First-principles data

Compound  Space group  Method  Remark  Result
BHfIn (0001)  P-3m1  DFT (r2SCAN)  on (0001), next to In  r2SCAN activation energy for H2 dissociation from the gas phase 1.44 eV; r2SCAN transition-state energy for H2 dissociation 1.44 eV; r²SCAN co-adsorption energy of adjacent H2 fragments 0.68 eV
Al5PtTi  P4/mmm  DFT (r2SCAN)  -  cell volume per atom 16 Å³/atom
Ge2Se3S  I41/acd  r2SCAN+rVV10  -  density ρ 4.27 g/cm3; energy relative to competing phases 7 meV per atom; cohesive energy of the solid 3.52 eV atom⁻¹
C3SiTa4  P63/mmc  DFT (r2SCAN)  -  calculated energy band gap 0.0 eV